Calculated properties

| Formula | Symmetry | Theory | Result |
|---|---|---|---|
| CsMoO₆Pa | Imma | r2SCAN | Mo 4d electron count per atom (filled states) 3.3; occupied Mo 4d band center relative to the valence band maximum -4.28 eV; O 2p electron count per atom (filled states) 4.7; occupied O 2p band center relative to the valence band maximum -2.16 eV |
| BaLaAuSe3 | Cmcm | r2SCAN+rVV10 | Ba 5p electron count per atom (filled states) 6.0; occupied Ba 5p band center relative to the valence band maximum -12.88 eV; La 5d electron count per atom (filled states) 1.9; La 4f electron count per atom (filled states) 0.2; occupied La 4f band center relative to the valence band maximum -1.26 eV; Au 5d electron count per atom (filled states) 9.7 |
| AsTe₃ | Cmmm | r2SCAN+rVV10 | As 4s electron count per atom (filled states) 1.9; mean energy of the filled arsenic 4s states measured from the Fermi level -10.74 eV; As 4p electron count per atom (filled states) 3.2; mean energy of the filled arsenic 4p states measured from the Fermi level -3.49 eV; Te 5s electron count per atom (filled states) 1.9; mean energy of the filled tellurium 5s states measured from the Fermi level -11.68 eV |
| AgBr₅HgK | C2/c | r2SCAN+rVV10 | Br 4p electron count per atom (filled states) 5.5; mean energy of the filled bromine 4p states measured from the Fermi level -1.96 eV |
| NASICON-type Ge₃Hf₂Na₄O₁₂ | - | r2SCAN | Hf 5d electron count per atom (filled states) 1.7; occupied Hf 5d band center relative to the valence band maximum -2.97 eV; Ge 4s electron count per atom (filled states) 0.5; occupied Ge 4s band center relative to the valence band maximum -6.64 eV; Ge 4p electron count per atom (filled states) 1.0; occupied Ge 4p band center relative to the valence band maximum -3.64 eV |
| Mn3Fe2SiC | Cmcm | r2SCAN | Mn 3d electron count per atom (filled states) 5.6; mean energy of the filled manganese 3d states measured from the Fermi level -2.91 eV; Fe 3d electron count per atom (filled states) 6.8; mean energy of the filled iron 3d states measured from the Fermi level -2.54 eV; Si 3p electron count per atom (filled states) 3.3; mean energy of the filled silicon 3p states measured from the Fermi level -4.45 eV |
| PdPt₄Y | P6̄m2 | r2SCAN | Y 4d electron count per atom (filled states) 1.8; mean energy of the filled yttrium 4d states measured from the Fermi level -3.21 eV; Pd 4d electron count per atom (filled states) 9.3; mean energy of the filled palladium 4d states measured from the Fermi level -3.07 eV; Pt 5d electron count per atom (filled states) 8.9; mean energy of the filled platinum 5d states measured from the Fermi level -3.48 eV |
| C₃₀H₃₄O₂ | P1̄ | r2SCAN+rVV10 | C 2p electron count per atom (filled states) 2.9; occupied C 2p band center relative to the valence band maximum -4.47 eV; H 1s electron count per atom (filled states) 0.7; occupied H 1s band center relative to the valence band maximum -4.81 eV; O 2p electron count per atom (filled states) 4.6; occupied O 2p band center relative to the valence band maximum -3.16 eV |
| Gd₄N₂SSe₂ | C2/m | r2SCAN | Se 4p electron count per atom (filled states) 4.7; occupied Se 4p band center relative to the valence band maximum -1.80 eV; S 3p electron count per atom (filled states) 4.7; occupied S 3p band center relative to the valence band maximum -2.86 eV |
| AlCa₂Ge₃Pd₄ | P4̄m2 | r2SCAN | Ge 4p electron count per atom (filled states) 3.1; mean energy of the filled germanium 4p states measured from the Fermi level -3.20 eV |
| ThPdIn | P-62m | r2SCAN | Th 6d electron count per atom (filled states) 2.7; mean energy of the filled thorium 6d states measured from the Fermi level -2.45 eV; Th 5f electron count per atom (filled states) 0.5; mean energy of the filled thorium 5f states measured from the Fermi level -1.79 eV; Pd 4d electron count per atom (filled states) 9.1; mean energy of the filled palladium 4d states measured from the Fermi level -3.74 eV |
| Co6CuGa5 | Immm | r2SCAN | Ga 4p electron count per atom (filled states) 2.4; mean energy of the filled gallium 4p states measured from the Fermi level -4.40 eV |
| O₅PuTe | Pbcm | r2SCAN+rVV10 | Te 5p electron count per atom (filled states) 1.8; occupied Te 5p band center relative to the valence band maximum -4.13 eV; O 2p electron count per atom (filled states) 4.6; occupied O 2p band center relative to the valence band maximum -2.83 eV |
| C₁₃H₁₁Cl₂NO₄ | P1̄ | r2SCAN+rVV10 | N 2p electron count per atom (filled states) 3.5; occupied N 2p band center relative to the valence band maximum -7.26 eV; Cl 3p electron count per atom (filled states) 5.1; occupied Cl 3p band center relative to the valence band maximum -3.62 eV |
| CuFeP2O7 | P1 | r2SCAN+U | O 2p electron count per atom (filled states) 4.9; occupied O 2p band center relative to the valence band maximum -5.00 eV |
| Cu₃InPd₄ | P4/mmm | r2SCAN | In 5p electron count per atom (filled states) 2.1; mean energy of the filled indium 5p states measured from the Fermi level -3.91 eV |